Simulation summary

Calculations on Sc impurity at the bcc-Mo Σ13(431)[1̄11] STGB (solute swapped for a Mo atom 2.3 Å from the plane of the boundary, one per 1.01 nm² of boundary area) with r2SCAN (remark: this method missed its lab check) yield a segregation energy from substitutional solution in bulk molybdenum (negative when the solute is bound) of 0.11 eV.